SOGGA11 run on rhombohedral CdHg2Cu2Te5 (No. 160) finished: density of states within about 0.2 eV of the Fermi level = 0.546 states/eV per atom
MS-B86bl run on ScO2 (P-1) finished: density of states within about 0.2 eV of the Fermi level = 0.318 states/eV per atom
optB88-vdW run on Y2C electride, biaxial ε∥ = +0.8%, (0001) plane finished: density of states within about 0.2 eV of the Fermi level = 0.934 states/eV per atom, mean Fermi velocity = 2.093 10⁵ m/s, energy relative to the unstrained cell = 1.599 meV/atom, mean in-plane stress, positive in tension = 1.453 GPa
DFT (r2SCAN) run on hexagonal WRu3Co2 (No. 187) finished: density of states within about 0.2 eV of the Fermi level = 1.020 states/eV per atom, spin polarisation near the Fermi level = -1.54 %, largest spin moment on one atom = 1.777 μB
DFT (r2SCAN) run on Nb2HfC3 (Immm), on the lattice of Nb2TiC3 finished: density of states within about 0.2 eV of the Fermi level = 0.276 states/eV per atom, Drude plasma energy (mean over directions) = 6.413 eV, resistivity times mean free path, ρλ (mean over directions) = 9.774 10⁻¹⁶ Ω m²
DFT (r2SCAN) run on tetragonal MoAgZn2 (No. 123) finished: density of states within about 0.2 eV of the Fermi level = 0.305 states/eV per atom, mean Fermi velocity = 7.645 10⁵ m/s, Drude plasma energy (mean over directions) = 5.950 eV, Drude plasma energy (in the basal plane) = 6.235 eV, Drude plasma energy (along c) = 5.337 eV, resistivity times mean free path, ρλ (mean over directions) = 11.82 10⁻¹⁶ Ω m²
DFT (r2SCAN) run on cubic ScRhNiHg (No. 216) finished: density of states within about 0.2 eV of the Fermi level = 0.599 states/eV per atom, mean Fermi velocity = 3.445 10⁵ m/s
r²SCAN+D3(BJ)-ATM+SOC run on Heusler ScCu2In (Fm-3m), -2% biaxial strain in the (001) plane finished: density of states within about 0.2 eV of the Fermi level = 0.341 states/eV per atom, mean Fermi velocity = 6.136 10⁵ m/s, energy relative to the unstrained cell = 5.337 meV/atom, mean in-plane stress, positive in tension = -2.655 GPa